First-principles data

According to DFT-r2SCAN, Eu<sub>2</sub>CuGe<sub>4</sub>O<sub>12</sub> (P-1, triclinic) has a net magnetization of 0.59 T. According to DFT-r2SCAN, K2Na2F5 (C2/m) has a net magnetization of 0.083 T. According to DFT-r2SCAN, Sr2Rh3Sb4 (Fmmm) has a net magnetization of 0.038 T and a DOS spin polarization at E<sub>F</sub> of 37 %. At the r2SCAN+U level, CaZn<sub>2</sub>MnF<sub>8</sub> (I-4, tetragonal) shows a net magnetization of 0.40 T. At the DFT-r2SCAN level, cubic Fr₂TlGdF₆ (Fm-3m) shows a net magnetization of 0.35 T. At the DFT-r2SCAN level, Pd<sub>3</sub>Pt<sub>4</sub>In (I4/mmm, tetragonal) shows a net magnetization of 0.071 T and a DOS spin polarization at E<sub>F</sub> of -13 %. According to r2SCAN+rVV10, MnVS<sub>4</sub> (P2/m, monoclinic) has a net magnetization of 0.43 T and a DOS spin polarization at E<sub>F</sub> of 91 %. According to r2SCAN+U+rVV10, RbCdFe<sub>2</sub>Cl<sub>8</sub> (C2/m, monoclinic) has a net magnetization of 0.31 T and a DOS spin polarization at E<sub>F</sub> of -100 %.